Computed values

## Ir2NbV (No. 123)
optB88-vdW results
cell volume per atom: 15 Å³ per atom

## CN3Zr4 (No. 10)
r2SCAN+SOC results
cell volume per atom: 12 Å³ per atom

## CdCu2S2SiTe2 (No. 42)
r2SCAN results
cell volume per atom: 23 Å³ per atom

## Sr2Pt2Si3Ge3 (C2)
SG4 results
cell volume per atom: 19 Å³ per atom

## Ge2NiPtZr2 (No. 115)
BLYP results
cell volume per atom: 19 Å³ per atom

## CdCuOS (No. 129)
HSE03 results
remark: doubtful: it relaxed to a cell whose proportions differ from the given one's by over 8%
cell volume per atom: 18 Å³ per atom

## bismuth disulfide (BiS2) (No. 12)
HSE06+D3(BJ) results
cell volume per atom: 22 Å³ per atom

## Al3InN4 (No. 25)
rev-vdW-DF2 results
cell volume per atom: 12 Å³ per atom